monoclinic ScPtSr2O6 in C2/m by r²SCAN → DOS at the Fermi level 0.38 per eV per atom
orthorhombic SnGa2V9 in Pmmm by r²SCAN → DOS at the Fermi level 0.87 per eV per atom
CaCoB4 in Pbam by r²SCAN → DOS at the Fermi level 0.13 per eV per atom
tetragonal PuBiYO2 in I4mm by r²SCAN → DOS at the Fermi level 0.53 per eV per atom
orthorhombic Co2Mn in Cmmm by r²SCAN → DOS at the Fermi level 0.24 per eV per atom
orthorhombic Pt8Ba2As in Amm2 by r²SCAN → DOS at the Fermi level 0.46 per eV per atom
BaRh2GeAs in I4mm by r²SCAN → DOS at the Fermi level 0.44 per eV per atom
rhombohedral Co6Nb3Ta4 in R-3m by r²SCAN → DOS at the Fermi level 0.91 per eV per atom